Simulation summary

W (space group Im-3m), ordered alloy with Mn on 1 of 16 W sites, neutral W15Mn cell of symmetry Pm-3m, in tension along [100], other stresses relaxed by RPBE -> true axial stress σ_t under 1% tensile strain 3.53 GPa, true axial stress σ_t under 2.5% tensile strain 8.32 GPa, true axial stress σ_t under 5% tensile strain 15.0 GPa, true axial stress σ_t under 7.5% tensile strain 20.0 GPa, true axial stress σ_t under 10% tensile strain 23.1 GPa, true axial stress σ_t under 12.5% tensile strain 24.5 GPa
CdTe (space group F-43m, #216), in uniaxial strain normal to (100), lateral lattice held by DFT (PBEsol) -> true axial stress σ_t under 1.2% tensile strain 0.63 GPa, true axial stress σ_t under 3% tensile strain 1.53 GPa, true axial stress σ_t under 6% tensile strain 2.94 GPa, true axial stress σ_t under 9% tensile strain 4.23 GPa, true axial stress σ_t under 12% tensile strain 5.40 GPa, true axial stress σ_t under 15% tensile strain 6.46 GPa
WC (space group P-6m2, #187), WC-type structure, under a constant hydrostatic pressure of 8 GPa, in tension along [2-1-10], other stresses relaxed, stress and strain counted from the hydrostatic state by r2SCAN meta-GGA -> true axial stress σ_t under 15% tensile strain 62.7 GPa, true axial stress σ_t under 17.5% tensile strain 67.4 GPa, true axial stress σ_t under 20% tensile strain 70.7 GPa, true axial stress σ_t under 22.5% tensile strain 72.0 GPa, true axial stress σ_t under 25% tensile strain 71.7 GPa, true axial stress σ_t under 27.5% tensile strain 70.6 GPa
SiC (space group F-43m, #216), under a constant hydrostatic pressure of 8 GPa, in tension along [100], other stresses relaxed, stress and strain counted from the hydrostatic state by r2SCAN meta-GGA -> true axial stress σ_t under 1% tensile strain 3.65 GPa, true axial stress σ_t under 2.5% tensile strain 9.34 GPa, true axial stress σ_t under 5% tensile strain 19.3 GPa, true axial stress σ_t under 7.5% tensile strain 29.6 GPa, true axial stress σ_t under 10% tensile strain 40.1 GPa, true axial stress σ_t under 12.5% tensile strain 50.5 GPa
Ru (space group Fm-3m), in uniaxial strain normal to (111), lateral lattice held by RPBE (remark: past the first instability in r2SCAN) -> true axial stress σ_t under 24% tensile strain 46.5 GPa
GaN (space group P63mc, #186), ordered alloy with Mg substituting for 1 of 8 Ga atoms, wurtzite structure, neutral Ga7MgN8 cell of symmetry P3m1, in tension along [0001], other stresses relaxed by r2SCAN meta-GGA (remark: run without spin, though a magnetic state lies lower at the highest stress) -> true axial stress σ_t under 1% tensile strain 2.81 GPa, true axial stress σ_t under 2.5% tensile strain 7.17 GPa, true axial stress σ_t under 5% tensile strain 14.6 GPa, true axial stress σ_t under 7.5% tensile strain 21.7 GPa, true axial stress σ_t under 10% tensile strain 27.7 GPa, true axial stress σ_t under 12.5% tensile strain 31.9 GPa
Pt (space group Fm-3m, #225), in tension along [100], other stresses relaxed by DFT (PBEsol) (remark: sensitive to the electronic smearing; past the first instability in r2SCAN) -> true axial stress σ_t under 37.5% tensile strain 32.0 GPa, true axial stress σ_t under 40% tensile strain 31.5 GPa
CoAl (space group Pm-3m, #221), under a constant hydrostatic pressure of 4 GPa, in tension along [100], other stresses relaxed, stress and strain counted from the hydrostatic state by DFT (PBEsol) (remark: past the first instability in r2SCAN) -> true axial stress σ_t under 27.5% tensile strain 24.5 GPa, true axial stress σ_t under 30% tensile strain 26.9 GPa, true axial stress σ_t under 32.5% tensile strain 29.7 GPa, true axial stress σ_t under 35% tensile strain 32.6 GPa, true axial stress σ_t under 37.5% tensile strain 35.5 GPa, true axial stress σ_t under 40% tensile strain 38.3 GPa
InP (space group F-43m, #216), ordered alloy with Ge substituting for 1 of 8 In atoms, neutral In7GeP8 cell of symmetry F-43m, in tension along [111], other stresses relaxed by RPBE -> true axial stress σ_t under 1% tensile strain 0.80 GPa, true axial stress σ_t under 2.5% tensile strain 1.90 GPa, true axial stress σ_t under 5% tensile strain 3.75 GPa, true axial stress σ_t under 7.5% tensile strain 5.48 GPa, true axial stress σ_t under 10% tensile strain 6.96 GPa, true axial stress σ_t under 12.5% tensile strain 8.04 GPa
GaSb (space group F-43m, #216), under a constant hydrostatic pressure of 8 GPa, in tension along [111], other stresses relaxed, stress and strain counted from the hydrostatic state by RPBE -> true axial stress σ_t under 1% tensile strain 1.07 GPa, true axial stress σ_t under 2.5% tensile strain 2.66 GPa, true axial stress σ_t under 5% tensile strain 5.26 GPa, true axial stress σ_t under 7.5% tensile strain 7.68 GPa, true axial stress σ_t under 10% tensile strain 9.83 GPa, true axial stress σ_t under 12.5% tensile strain 11.7 GPa
Co (space group P63/mmc, #194), in tension along [0001], other stresses relaxed by r2SCAN meta-GGA (remark: past the first instability in PBEsol) -> true axial stress σ_t under 22.5% tensile strain 35.4 GPa, true axial stress σ_t under 25% tensile strain 36.7 GPa, true axial stress σ_t under 27.5% tensile strain 37.6 GPa, true axial stress σ_t under 30% tensile strain 38.1 GPa, true axial stress σ_t under 32.5% tensile strain 38.1 GPa, true axial stress σ_t under 35% tensile strain 37.7 GPa
ZrN (space group Fm-3m, #225), in uniaxial strain normal to (110), lateral lattice held by r2SCAN meta-GGA -> true axial stress σ_t under 1.2% tensile strain 5.31 GPa, true axial stress σ_t under 3% tensile strain 12.6 GPa, true axial stress σ_t under 6% tensile strain 22.8 GPa, true axial stress σ_t under 9% tensile strain 30.9 GPa, true axial stress σ_t under 12% tensile strain 37.3 GPa, true axial stress σ_t under 15% tensile strain 41.9 GPa
CdSe (space group F-43m, #216), in tension along [110], other stresses relaxed by r2SCAN meta-GGA -> true axial stress σ_t under 1% tensile strain 0.43 GPa, true axial stress σ_t under 2.5% tensile strain 1.06 GPa, true axial stress σ_t under 5% tensile strain 2.03 GPa, true axial stress σ_t under 7.5% tensile strain 2.90 GPa, true axial stress σ_t under 10% tensile strain 3.65 GPa, true axial stress σ_t under 12.5% tensile strain 4.27 GPa
IrSi (space group Pnma), MnP-type structure, axes b < a < c, in tension along [001], other stresses relaxed by DFT (PBEsol) -> true axial stress σ_t under 1% tensile strain 1.93 GPa, true axial stress σ_t under 2.5% tensile strain 4.90 GPa, true axial stress σ_t under 5% tensile strain 9.49 GPa, true axial stress σ_t under 7.5% tensile strain 14.0 GPa, true axial stress σ_t under 10% tensile strain 17.9 GPa, true axial stress σ_t under 12.5% tensile strain 21.2 GPa
Mo (space group Im-3m, #229), ordered alloy with W substituting for 1 of 16 Mo atoms, neutral Mo15W cell of symmetry Pm-3m, in tension along [100], other stresses relaxed by DFT (PBEsol) -> true axial stress σ_t under 12.5% tensile strain 30.1 GPa, true axial stress σ_t under 13.8% tensile strain 29.4 GPa, true axial stress σ_t under 15% tensile strain 28.0 GPa
AlAs (space group F-43m, #216), under a constant hydrostatic tension of 2 GPa, in tension along [100], other stresses relaxed, stress and strain counted from the hydrostatic state by DFT (PBEsol) -> true axial stress σ_t under 1% tensile strain 0.70 GPa, true axial stress σ_t under 2.5% tensile strain 1.86 GPa, true axial stress σ_t under 5% tensile strain 3.89 GPa, true axial stress σ_t under 7.5% tensile strain 6.02 GPa, true axial stress σ_t under 10% tensile strain 8.18 GPa, true axial stress σ_t under 12.5% tensile strain 10.4 GPa
Ni2Al3 (space group P-3m1), D513 structure, in tension along [0001], other stresses relaxed by RPBE -> true axial stress σ_t under 15% tensile strain 19.0 GPa, true axial stress σ_t under 17.5% tensile strain 19.9 GPa, true axial stress σ_t under 20% tensile strain 20.2 GPa, true axial stress σ_t under 22.5% tensile strain 20.0 GPa, true axial stress σ_t under 25% tensile strain 19.4 GPa
TiO2 (space group P42/mnm, #136), rutile-type structure, in tension along [001], other stresses relaxed by RPBE (remark: past the first instability in r2SCAN) -> true axial stress σ_t under 30% tensile strain 41.4 GPa, true axial stress σ_t under 32.5% tensile strain 41.8 GPa, true axial stress σ_t under 35% tensile strain 41.8 GPa, true axial stress σ_t under 37.5% tensile strain 41.6 GPa, true axial stress σ_t under 40% tensile strain 41.2 GPa, true axial stress σ_t under 42.5% tensile strain 40.6 GPa